[RPBE on r2SCAN geometries] Pd atom occupying an Nb site in amorphous NbN, mean value over the sites sampled (remark: not checked against measurements; a learned potential made the glass; some hops end in hardly any well; only 2 sites gave a value; sites were chosen for an easy hop of the host's atom): migration barrier into a neighboring Nb vacancy = 0.10 eV
[rev-vdW-DF2//r2SCAN+rVV10] α-AlF3(01-12) + 1 AlF3, ligand transfer F* + Zn(CH3)2 → CH3* + ZnF(CH3), which hands CH3 to the added Al atom (originally bonded to 5 F), cell area 1.92 nm² (remark: r2SCAN+rVV10 missed its lab check on barriers; a more strongly bound state lies off this path): effective activation energy E_a,eff (largest uphill climb from any state to a later one, desorption included) = 1.28 eV
[r2SCAN] Cr segregant at the N-terminated Ru(0001)/TiN(111) coincidence interface, 1 solute per 1.01 nm², 16:13 surface unit cell match, twist angle 13.9°, TiN strain 0.3% and 0.3% (remark: this method missed its lab check; an idealized interface, with no sites tried inside the TiN): Rice-Wang strengthening energy per solute atom (positive = strengthening, negative = embrittling), solute remaining on the TiN surface = -0.44 eV, change in work of separation per unit area, solute on the TiN fracture surface = -0.07 J/m²
[ωB97M-V//r2SCAN+rVV10] AgCl(100), reaction Ag* + DME(g) → Ag(DME)* (DME = 1,2-dimethoxyethane) at a top Ag atom (originally bonded to 4 Cl), 1.81 nm² cell (remark: not checked against measurements; the whole slab distorted, so it may not be the real surface): reaction energy of the ligand's uptake = -0.81 eV
[RPBE on r2SCAN geometries] hexagonal WC (tungsten carbide) (P-6m2, No. 187), vacancy-assisted Pt migration, C-site substitutional–vacancy pair, vacancy also on the C site (remark: not checked against measurements; an upper bound; activation energies built on it missed their lab check): migration energy in the (001) plane = 3.81 eV, upper-bound activation energy for migration in three dimensions = 4.65 eV, highest saddle-point energy for solute jumps, relative to the most stable solute–vacancy pair = 1.63 eV
[r2SCAN on r2SCAN+rVV10 geometries] clean Pt(111), C atom (in C12H9Co2O6; bonded to O and Co; one of 2 alike) of reacted dicobalt hexacarbonyl tert-butylacetylene (split into C12H9Co2O6 (on Pt) and H (on Pt)), θ = 0.94 nm⁻² (remark: other products may be lower): atoms-in-molecules (AIM) charge on C in the ground state = 1.04 e, Bader charge of C with the core hole (hole charge included) = 0.40 e, adsorbate Bader electron gain in the core-hole state (overstates charge transfer) = 0.97
[LDA] ZrO2 in the tetragonal P42/nmc phase with 6.25% strontium and 12.5% tantalum substitution on the cation sublattice, zero external stress, random alloy modelled by one Zr26Ta4Sr2O64 SQS (remark: not checked against measurements; the tetragonal cell is distorted, and is tetragonal only on average): shortest pseudocubic lattice parameter = 5.051 Å, middle pseudocubic lattice parameter = 5.064 Å, length of the longest pseudocubic cell edge = 5.123 Å
[optB88-vdW//rev-vdW-DF2] dissociation of adsorbed Ta(CH3)3Cl2 into adsorbed Ta(CH3)3Cl and Cl on the Ta-covered, Al-terminated Al3Ta(110) surface (17.9 Ta nm⁻²), A = 1.4 nm² (remark: the same calculation in rev-vdW-DF2 missed its lab check on clean surfaces' barriers; it may split as it lands): E_TS − E_IS, with the adsorbed reactant as initial state = 0.20 eV